DFT results

[rev-vdW-DF2] adsorbed SiH3N(CH3)2 on tetragonal WSi2(112) (Si termination, 18.5 W/nm² preadsorbed), in-plane cell area 1.24 nm² (remark: a pose with a barely broken bond is lower; an adsorbed state may be short-lived; it may split as it lands; the layer is metastable): shortest bond from adsorbate N to surface W = 2.26 Å, shortest bond from adsorbate Si to surface W = 2.53 Å, shortest bond from adsorbate H to surface W = 1.82 Å, longest C-N bond length within the adsorbate = 1.48 Å, N-Si bond length within the adsorbate = 1.87 Å, longest Si-H bond length within the adsorbate = 1.81 Å